| Formula | Space group | experiment | Theory | Remark | Calculated band gap [eV] |
|---|---|---|---|---|---|
| Mg2TeS | R3m | - | HSE | - | 2.35 |
| WAl6O12 | R-3 | - | HSE | - | 4.18 |
| Bi2Ge3Te6 | R-3m | band gap 0.24 eV (0 K) | HSE | - | 0.94 |
| Cd2GeSiP4 | I-4 | - | HSE | - | 2.09 |
| DyCsSb2Te5 | Pnma | - | r2SCAN+rVV10 | 4f levels left out | 1.06 |
| K2C3O6 | C2/c | - | HSE | - | 5.41 |
| Al4Si3O12 | I-42d | - | HSE | - | 7.50 |
| Ni6BaKCs4O12 | P-1 | - | r2SCANh | - | 1.78 |
| NdTiTaO6 | Pna21 | - | HSE | 4f levels left out | 4.72 |
| Pt2LuK | R-3m | - | r2SCAN+rVV10 | - | 0.00 |
| YLaSb2Se6 | Pmn2_1 | - | r²SCAN | - | 1.34 |
| Hg3As2Se6 | I-43m | - | r2SCAN+rVV10 | - | 1.60 |